DFT results

WPt6In (P4/mmm), neutral Pt-on-W antisite, 32-atom cell
functional: HSE06
DOS near E$_F$ (about ±0.4 eV): 0.397 states/eV per atom

CaPd$_2$Au$_4$ (I4/mmm), zinc on the palladium site, site fraction 1/8
functional: HSE12s
DOS near E$_F$ (about ±0.4 eV): 0.233 states/eV per atom